crystal; case; theory; remark; principal ²⁷Al hyperfine coupling of smallest magnitude [MHz]; ²⁷Al principal hyperfine constant Aii (middle in magnitude) [MHz]; principal ²⁷Al hyperfine coupling of largest magnitude [MHz]
theta-Al2O3; missing Al atom adjacent to a missing O atom, charge -2, spin 1/2, on the Al site with 4 O at a mean 1.77 Å and the O site with 3 Al at a mean 1.83 Å, about Cs symmetry, nucleus: Al with 6 O at 1.84 to 1.96 Å, part of the defect, 4.75 Å from the atom with the most spin; hybrid DFT (HSE06); the isotropic part lacks core polarization; 0.16; -0.68; -0.70
2H-AlN; interstitial H adjacent to interstitial H, charge -1, spin 1/2, about C3v symmetry, nucleus: Al with 4 N at 1.84 to 1.91 Å, 3.97 Å from the atom with the most spin, mean of 3 alike; hybrid DFT (HSE06); "this charge is never the stable one; the isotropic part lacks core polarization"; 36.8; 36.8; 48.4